DFT results

* trigonal FeScIrO6 (space group P3): r2SCAN+U heat of formation -1.85 eV/atom
* cubic LiPt2Sn (space group Fm-3m): r²SCAN heat of formation -0.61 eV/atom